Calculated properties

| compound | space group | case | method | remark | surface energy [J/m²] |
|---|---|---|---|---|---|
| MgY2Au(110) slab | P4/mmm, #123 | 7.8 Å thin film | AM05 | doubtful: it includes the strain energy of another functional's geometry | 1.20 |
| Sc2AsTe(11-20) slab | P63/mmc, #194 | 9.8 Å thin film | r2SCAN meta-GGA | - | 1.08 |